When Sn₃CO₈ (Cmmm, No. 65) is calculated with r2SCAN (remark: doubtful: it includes the strain energy of another functional's geometry), the formation energy is -1.05 eV per atom.
We ran CHGNet 0.3.0 (machine-learned potential) on ScLaBiRuO6 (R3) (remark: without LO-TO splitting) and found that its highest zone-center phonon frequency is 572 cm⁻¹.
When PtLiSb₃ (I4mm, No. 107) (lattice fixed to that of PtZnSb₃) is calculated with LDA, the density of states within about 0.2 eV of the Fermi level is 0.528 states/eV per atom.
We ran bond-order (force field) on ordered Cd₀.₅Zn₀.₅Te (P3m1, No. 156) and found that its volume is 30.7 Å³ per atom.
When In4AlP5 (R3m) is calculated with GFN1-xTB (tight binding), the volume is 25.4 Å³ per atom.
We ran r2SCAN on AgHgSbS₃ (Cc, No. 9) and found that its volume is 24.1 Å³ per atom.
When Ga₄Al₄Sb₃As₅ (Pm, No. 6) is calculated with RPBE (remark: doubtful: the gap is so narrow that the bands may be inverted), the hole mass (harmonic mean over directions) is 0.125 m_e.
When ZnMnSeS (P3m1, No. 156) ((0001)-plane biaxial strain: -1.6%) is calculated with PBE, the net magnetic moment is 1.25 μB per atom.